Calculated properties

## Mg3As2 [C2/m]
DFT (PBEsol) results
remark: doubtful
electron effective mass: 0.09 m_e

## SnY2Te4 [Cm], at 2 GPa
TASK results
remark: doubtful
electron effective mass: 0.45 m_e

## Mg5ZnSe4Te2 [P3m1]
PBEsol+D3 results
electron effective mass: 0.18 m_e

## C5H6N2O5 [P-1], -2.4% biaxial strain parallel to (001)
rVV10 results
electron effective mass: 4.65 m_e

## SnMg2SiAs4 [I-4], +2% biaxial (100) strain at constant perpendicular cell length
GLLB-SC results
electron effective mass: 0.12 m_e

## Ta3NaLi2O9 [P-3m1]
TASK results
electron effective mass: 0.47 m_e

## CdSrBa2Te4 [P2/m]
DFT-LDA results
electron effective mass: 0.12 m_e

## tetragonal MoBaO4, uniaxial strain ε = -3% along [100]
r2SCAN meta-GGA results
remark: doubtful
electron effective mass: 2.53 m_e